Within DFT-LDA, NaCl-type GaN with 16.7% Zn and 16.7% Sn substitution on the cation sublattice (stress-free, Ga32Zn8Sn8N48 SQS supercell, one configuration) (remark: the same calculation in r2SCAN+rVV10 missed its lab check) is found to have an energy relative to the wurtzite phase of 689.0 meV per formula unit.

zinc-blende-type GaN alloyed with Mg and Ge at cation fractions of 8.33% and 8.33%, respectively (stress-free, Ga40Mg4Ge4N48 SQS supercell, one configuration) was studied in DFT-LDA (remark: not checked against measurements), where its energy relative to the wurtzite phase equals -3.3 meV per formula unit.

zinc-blende-type GaN alloyed with Sr and Ti at cation fractions of 4.17% and 4.17%, respectively (stress-free, Ga44Sr2Ti2N48 SQS supercell, one configuration) was studied in DFT-LDA (remark: not checked against measurements), where its energy relative to the wurtzite phase equals 31.3 meV per formula unit.

NaCl-type GaN with 12.5% Li and 25% Ti substitution on the cation sublattice (stress-free, Ga30Ti12Li6N48 SQS supercell, one configuration) was studied in r²SCAN (remark: the same calculation in r2SCAN+rVV10 missed its lab check), where its energy relative to the wurtzite phase equals 407.3 meV per formula unit.

layered hexagonal (held flat) AlN with B on 16.7% of the cation sites and Lu on 16.7% of the cation sites (stress-free, one quasi-random Al32B8Lu8N48 cell) was studied in GGA-PBEsol (remark: not checked against measurements), where its energy relative to the wurtzite phase equals 208.3 meV per formula unit.

Within HSE06 on r2SCAN+rVV10 geometries, Al0.67Sc0.33N in the zinc blende structure with As on 8.33% of anion sites (stress-free, Al32Sc16N44As4 SQS supercell, one configuration) (remark: not checked against measurements) is found to have an energy relative to the wurtzite phase of 103.7 meV per formula unit.

B1-phase ZnS with Mg occupying 50% of cation sites (stress-free, Zn24Mg24S48 SQS supercell, one configuration) was studied in r²SCAN (remark: the same calculation in r2SCAN+rVV10 missed its lab check), where its energy relative to the wurtzite phase equals 284.1 meV per formula unit.

zinc-blende-type AlN alloyed with Ga and La at cation fractions of 16.7% and 16.7%, respectively (stress-free, Al32Ga8La8N48 SQS supercell, one configuration) was studied in HSE06 on r2SCAN+rVV10 geometries (remark: not checked against measurements; sensitive to the k-mesh or electronic state), where its energy relative to the wurtzite phase equals 31.3 meV per formula unit.

Within HSE06 on r2SCAN+rVV10 geometries, GaN, layered hexagonal, buckling suppressed by constraint, cation-site dopants Sr (16.7%) and Ge (16.7%) (stress-free, Ga32Sr8Ge8N48 SQS supercell, one configuration) (remark: not checked against measurements) is found to have an energy relative to the wurtzite phase of 447.1 meV per formula unit.

GaN in the flat-layer P6_3/mmc-type hexagonal structure (planarity imposed), 16.7% of cation sites occupied by Cr (stress-free, Ga40Cr8N48 SQS supercell, one configuration) was studied in GGA-PBEsol (remark: not checked against measurements), where its energy relative to the wurtzite phase equals 335.0 meV per formula unit.

Within GGA-PBEsol, NaCl-type GaN with 4.17% Mg and 2.08% Ta substitution on the cation sublattice (stress-free, Ga45Mg2TaN48 SQS supercell, one configuration) (remark: the same calculation in r2SCAN+rVV10 missed its lab check) is found to have an energy relative to the wurtzite phase of 760.3 meV per formula unit.

Within r²SCAN, (Hf, C)-codoped Al0.67Sc0.33N in the layered hexagonal structure (buckling fixed at zero, 4.17% cation and 4.17% anion substitution, respectively) (stress-free, Al30Sc16Hf2C2N46 SQS supercell, one configuration) (remark: not checked against measurements) is found to have an energy relative to the wurtzite phase of 84.1 meV per formula unit.